Calculated properties

| formula | system | functional | result |
|---|---|---|---|
| second transition state in the aqueous cleavage of the Ge-O bond of Ge(OH)F2-OSiH3 (a cluster model of SiGe's oxide) by HF2⁻ | 3 further explicit waters, etchant at 1 mol/L, associative path; at this point: Ge-F forms and H transfer | ωB97M-V/SMD//B3LYP-D4 | Ge-O Wiberg bond order (bond to the leaving group) 0.64; intrinsic atomic orbital (IAO) charge on the Ge center 1.83 e; IAO-derived partial atomic charge on the O being displaced -0.97 e; Ge-F WBO (bond being formed) 0.11 |
| the third intermediate in the aqueous cleavage of the Ge-O bond of Ge(OH)F2-OSiH3 (a cluster model of SiGe's oxide) by HF | 3 further explicit waters, etchant at 1 mol/L, associative path; at this point: adduct | ωB97M-V/SMD//B3LYP-D4 | Ge-O Wiberg bond order (bond to the leaving group) 0.37; intrinsic atomic orbital (IAO) charge on the Ge center 1.83 e; IAO-derived partial atomic charge on the O being displaced -0.82 e |
| the first intermediate in the aqueous cleavage of the Ge-O bond of Ge(OH)3-OSiH3 (a cluster model of SiGe's oxide) by OH⁻ | 4 further explicit waters, etchant at 1 mol/L, associative path; at this point: adduct | ωB97M-V/SMD//B3LYP-D4 | Ge-O Wiberg bond order (bond to the leaving group) 0.61; intrinsic atomic orbital (IAO) charge on the Ge center 1.71 e; IAO-derived partial atomic charge on the O being displaced -1.01 e |
| the second transition state in the aqueous cleavage of the Ge-O bond of GeH3-OH by OH⁻ | 3 further explicit waters, etchant at 1 mol/L, associative path; at this point: Ge-O breaks and H transfer | ωB97M-V/SMD//B3LYP-D4 | Ge-O Wiberg bond order (bond to the leaving group) 0.24; intrinsic atomic orbital (IAO) charge on the Ge center 0.79 e; IAO-derived partial atomic charge on the O being displaced -0.85 e |